Calculated properties

Formula & Method & Remark & Electronic contribution to the film's out-of-plane dielectric constant \\
\hline
cubic La2O3(110)/fcc Pt(110) & r²SCAN+rVV10 & this method missed its lab check & 4.03 \\
monoclinic Ta2O5(100)/cubic Ir(111) & r²SCAN+rVV10 & this method missed its lab check & 5.12 \\
orthorhombic SrHfO3(010)/cubic VN(100) & r²SCAN+rVV10 & this method missed its lab check & 4.09 \\
P4/nmm LaOF(001) on Fm-3m TaC(100) & r²SCAN+rVV10 & this method missed its lab check & 3.15 \\
orthorhombic CaZrO3(010)/fcc Al(100) & r²SCAN+rVV10 & carriers leaked into the film; this method missed its lab check & 4.23 \\
Fm-3m ZrO2(111), distorted by relaxation, on Fm-3m Rh(111) & r²SCAN+rVV10 & this method missed its lab check & 5.18 \\
P21/c La2SiO5(100) on Fm-3m Cu(110) & r²SCAN+rVV10 & this method missed its lab check & 3.68 \\
Pmc21 ScAlN2(110) on Pm-3m NiAl(110) & r²SCAN+rVV10 & this method missed its lab check & 5.37 \\
cubic BaZrO3(110)/cubic NiAl(110) & r²SCAN+rVV10 & this method missed its lab check & 4.51 \\